DFT results

Crystal & Space group & Theory & Second-order elastic constant C$_{24}$ [GPa] & Second-order elastic constant C$_{25}$ [GPa] & Second-order elastic constant C$_{26}$ [GPa] & Second-order elastic constant C$_{34}$ [GPa] & Second-order elastic constant C$_{35}$ [GPa] & Second-order elastic constant C$_{36}$ [GPa] \\
\hline
C$_{30}$H$_{34}$ & No. 2 & r2SCAN+rVV10 & -1.6 & 3.3 & 0.9 & -2.0 & 4.4 & -0.4 \\